rigid-ion Morse (force field) predicts that the magnesium zinc oxide MgZnO<sub>2</sub> in Pm has a ΔE (vs. Pna21 phase) of 0.62 meV/atom.